Calculated properties

Crystal & Symmetry & Theory & B0 [GPa] & measured \\
\hline
aluminum (Al) & - & DFT (PBE) & 77 & bulk modulus = 72 GPa (fcc, isothermal) \\
rhombohedral As1 Cd1 Ge1 P1 & R3m, No. 160 & MACE-MPA-0 (machine-learned potential) & 48 & - \\
monoclinic Al3 In5 P3 Sb5 & Pm, No. 6 & SevenNet-l3i5 (machine-learned potential) & 47 & - \\
tetragonal Fe-Co-Ni compound Fe2CoNi & P4/mmm, No. 123 & PET-OMat-S (machine-learned potential) & 152 & - \\